Computed values

At the rev-vdW-DF2 level, the band of the antisymmetric deformation of CH3 bonded to N (mixed with the umbrella of CH3 bonded to N; 8 modes per cell) at the reacting site after the step O-H* + SiMe2(NMe2)2 → O-SiMe(NMe2)2* + CH4 on α-cristobalite SiO<sub>2</sub>(101) surface with 4.9 single silanol groups per nm² (lateral cell size 1.6 nm²) (remark: such values missed their lab check in r2SCAN+rVV10; the product may have lower forms) shows an intensity-weighted band center in the harmonic approximation of 1449 1/cm.
According to rev-vdW-DF2, the band of the scissor of CH2 bonded to C and N (mixed with the antisymmetric deformation of CH3 bonded to N; 2 modes per cell) at the reacting site after the step N-H* + Hf(NEtMe)4 → N-Hf(NEtMe)3* + HNEtMe on β-Si3N4(0001) with 6.0 NH2 and 6.0 NH per nm² (1.5 nm² cell) (remark: such values missed their lab check in r2SCAN+rVV10; the product may have lower forms) has an intensity-weighted band center in the harmonic approximation of 1414 1/cm.
At the rev-vdW-DF2 level, the band of the twist of SiH2 bonded to two Si (one mode per cell) at the reacting site before the step Cl* + H* → HCl(g) (with both atoms from the first of two neighbouring top atoms that aren't dimerised (SiH-Cl and SiH-H); each site atom also has an outer H) on Si(001)-(2×1):H surface (termination intact outside the sites involved) (lateral cell size 2.4 nm²) shows a harmonic normal-mode frequency of 578 1/cm.
At the rev-vdW-DF2 level, the band of the bend of OH bonded to two Al and Hf (the lower in wavenumber of 2 such; 2 modes per cell) at the reacting site before the step O-HfCl3* + H2O → O-HfCl2(OH)* + HCl (earlier: HfCl4 binds at O-H and loses Cl as HCl) on hydroxylated α-Al2O3(0001), with 15.3 bridging OH per nm² (1.4 nm² cell) (remark: such values missed their lab check in r2SCAN+rVV10; less sure, as it couples to atoms that were held) shows an intensity-weighted band center in the harmonic approximation of 826 1/cm.